Calculated properties

r2SCAN+rVV10 gives ZrK7P4 (No. 31) a J_s of 0.032 T and a spin polarization at the Fermi level of -100 %.
r2SCAN+U gives PaFe2O4 (No. 12) a J_s of 0.83 T and a spin polarization at the Fermi level of -60 %.
r²SCAN predicts that CoNiGa2 (P4/mmm) has a J_s of 0.21 T and a spin polarization at the Fermi level of 7 %.
r²SCAN predicts that LaScZn2 (P4/mmm) has a J_s of 0.067 T and a spin polarization at the Fermi level of 3 %.
r2SCAN+U gives Cs2LiNpCl6 (Fm-3m) a J_s of 0.15 T.
r²SCAN gives Nb3InBa4O12 (No. 229) a J_s of 0.083 T and a spin polarization at the Fermi level of 100 %.
r²SCAN predicts that K4AuO4 (I4/m) has a J_s of 0.071 T.
r²SCAN predicts that Ac2BaK3O6 (No. 12) has a J_s of 0.048 T and a spin polarization at the Fermi level of -100 %.
r2SCAN+U+rVV10 predicts that MnSiF6·6H2O (No. 147) has a J_s of 0.23 T.
r²SCAN predicts that Sr4GeSb (No. 15) has a J_s of 0.015 T and a spin polarization at the Fermi level of -64 %.
r²SCAN predicts that Am2CoRaS5 (No. 140) has a J_s of 0.51 T and a spin polarization at the Fermi level of 100 %.
r²SCAN gives Nb3MgBi6O18 (No. 1) a J_s of 0.030 T.
r²SCAN gives RhPd3Ag3O8 (No. 2) a J_s of 0.052 T and a spin polarization at the Fermi level of 7 %.
r²SCAN gives V2RuPd6 (C2/m) a J_s of 0.17 T and a spin polarization at the Fermi level of 45 %.
r2SCAN+U predicts that Fe4Mn9O24 (No. 8) has a J_s of 0.48 T.
r2SCAN+U gives CoSr2O4 (No. 59) a J_s of 0.38 T and a spin polarization at the Fermi level of 100 %.
r2SCAN+rVV10 predicts that EuBaI4 (No. 15) has a J_s of 0.30 T.
r²SCAN gives Pd5Pt4Au (P4/mmm) a J_s of 0.19 T and a spin polarization at the Fermi level of -19 %.
r2SCAN+rVV10 predicts that PuTe2 (No. 129) has a J_s of 0.67 T and a spin polarization at the Fermi level of 86 %.
r²SCAN predicts that LiNpO2(PO4) (P-1) has a J_s of 0.097 T.
r2SCAN+U+rVV10 gives CsAgMn2I8 (R-3) a J_s of 0.20 T and a spin polarization at the Fermi level of 100 %.
r2SCAN+rVV10 gives C24H16CoN10Se2 (P-1) a J_s of 0.060 T.
r2SCAN+rVV10 predicts that C22H24CoN4O8 (No. 2) has a J_s of 0.064 T.
r²SCAN predicts that MnPtCu2 (I4/mmm) has a J_s of 0.96 T and a spin polarization at the Fermi level of -23 %.